DFT results

1. m-hafnium dioxide, vanadium substitutional on Hf, in its lowest form at each charge: r2SCAN meta-GGA (remark: the supercell may bias an open shell's anisotropy; not checked against measurements) slope of the formation energy with tensile biaxial strain in the (001) plane (charge 0) 125 meV/%, slope of the formation energy with tensile strain under uniaxial stress along [100] (charge 0) 38 meV/%
2. α-Al2O3 (space group R-3c), Mn on Al's site, in its lowest form at each charge: DD-r2SCAN (remark: the supercell may bias an open shell's anisotropy; not checked against measurements) slope of the formation energy with tensile biaxial strain in the (001) plane (charge 0) -115 meV/%, slope of the formation energy with tensile strain under uniaxial stress along [100] (charge 0, minimum over orientations) -66 meV/%, slope of the formation energy with tensile strain under uniaxial stress along [100] (charge 0, maximum over orientations) -13 meV/%
3. β-Ga2O3 (space group C2/m), F on O's site next to Mg on Ga's site, in its lowest form at each charge: HSE06 hybrid DFT (remark: the supercell may bias an open shell's anisotropy; not checked against measurements) slope of the formation energy with tensile biaxial strain in the (001) plane (charge +1, Fermi level at the valence band top) -71 meV/%, slope of the formation energy with tensile strain under uniaxial stress along [100] (charge +1, Fermi level at the valence band top) -7 meV/%
4. β-Si3N4 (space group P63/m), vacancy of Si next to interstitial O, in its lowest form at each charge: r2SCAN meta-GGA (remark: the supercell may bias an open shell's anisotropy; not checked against measurements) slope of the formation energy with tensile biaxial strain in the (001) plane (charge -3, Fermi level at the valence band top) -135 meV/%, slope of the formation energy with tensile strain under uniaxial stress along [100] (charge -3, Fermi level at the valence band top, minimum over orientations) -74 meV/%, slope of the formation energy with tensile strain under uniaxial stress along [100] (charge -3, Fermi level at the valence band top, maximum over orientations) 4 meV/%
5. InGaZnO4 (space group P2/m), vanadium (V, which isn't a vacancy) on Ga's site, with its cations ordered, in its lowest form at each charge: r2SCAN meta-GGA (remark: the supercell may bias an open shell's anisotropy; not checked against measurements) slope of the formation energy with tensile biaxial strain in the (001) plane (charge +1, Fermi level at the valence band top) 75 meV/%, slope of the formation energy with tensile strain under uniaxial stress along [100] (charge +1, Fermi level at the valence band top) 13 meV/%